* La3CuO (Pnma): r²SCAN width of hyperbolic range 0.00 eV, mean interband ε2 from 800 to 2500 nm 42
* Zr₃Pd₃Zn₂Al (#38): r²SCAN width of hyperbolic range 0.00 eV, mean interband ε2 from 800 to 2500 nm 34
* TiIrZn2 (Pmmn): r²SCAN width of hyperbolic range 0.04 eV, mean interband ε2 from 800 to 2500 nm 25
* La₂FeAuC (#123): r²SCAN width of hyperbolic range 0.00 eV, mean interband ε2 from 800 to 2500 nm 26